Calculated properties

Mn₂Co₃Li₇O₁₂ (space group C2/m)
functional: HSE
calculated smallest direct gap: 3.74 eV

PuYbGe₂O₇ (space group C2)
functional: HSE
calculated smallest direct gap: 1.80 eV

CsClO₂ (space group Cmcm)
functional: HSE
calculated smallest direct gap: 4.50 eV
calculated band gap with SOC: 4.16 eV

ZrNaCs₂Cl₆ (space group Fm3̄m)
functional: HSE
calculated smallest direct gap: 1.66 eV

CoK₆Se₄ (space group P6₃mc)
functional: r²SCAN+rVV10
calculated smallest direct gap: 1.62 eV

Ti₂CrNa₂S₆ (space group C2/m)
functional: HSE
calculated smallest direct gap: 1.39 eV

CrGaCl₂F (space group P4/mmm)
functional: HSE
calculated smallest direct gap: 2.92 eV

Bi₄PaPrSr₂ (space group P2/m)
functional: HSE
remark: 4f levels left out
calculated smallest direct gap: 0.36 eV